1. bare amorphous Al2O3, reaction Ru(dmbd)(CO)3 → RuC9H10O3* (in which its C bonds to the surface's O; Ru(dmbd)(CO)3 = tricarbonyl(2,3-dimethylbutadiene)ruthenium), 1.11 nm² cell: r²SCAN+rVV10 (remark: one patch of a glass that a learned potential made) dTS(C–O) of the bond formed in the reaction 1.85 angstrom, TS imaginary frequency (lower bound) 89 cm-1
2. bare platinum(111), reaction C2H3O2* → C2H2O + HO* at a full inhibitor layer of acetic acid (bound by AcOH → C2H3O2* + ½ H2; 7.2 per nm²), 1.67 nm² cell: r²SCAN+rVV10 (remark: the saddle may be that of another motion) dTS(C–O) of the bond cleaved in the reaction 2.86 angstrom, TS imaginary frequency (lower bound) 472 cm-1
3. hydroxylated wurtzite ZnO(0001) (5.6 bridging OH/nm²), reaction Ru(dmbd)(CO)3 → RuC9H10O3* (in which the surface's O-H bond parts; Ru(dmbd)(CO)3 = tricarbonyl(2,3-dimethylbutadiene)ruthenium), 1.08 nm² cell: r²SCAN+rVV10 (remark: the polar slab has an unscreened field) dTS(C–O) of the bond formed in the reaction 1.96 angstrom, dTS(O–H) of the bond cleaved in the reaction 0.98 angstrom, TS imaginary frequency (lower bound) 187 cm-1, ZPE contribution to the energy of the transition state measured from the separated reactants 0.02 eV